First-principles data

Sc2ZnP (Amm2) by DFT (r2SCAN) -> mean atoms-in-molecules (AIM) charge on Sc 1.49 e, mean atoms-in-molecules (AIM) charge on Zn -1.16 e, mean atoms-in-molecules (AIM) charge on P -1.82 e